DFT results

Task: estimate the r2SCAN+rVV10 result for AlBN₂ in Aem2, orthorhombic.
Answer: volume 10.1 Å³ per atom

Q: What does SevenNet-l3i5 (machine-learned potential) give for Co₄EuP₃ in P4/mmm, tetragonal?
A: The volume is 14.0 Å³ per atom.

Q: What does SevenNet-l3i5 (machine-learned potential) give for GaMnPtRu in R3m, rhombohedral?
A: The volume is 14.4 Å³ per atom.

Q: What does r2SCAN meta-GGA give for AlAs₃In₃N in P3m1, trigonal?
A: The volume is 23.6 Å³ per atom.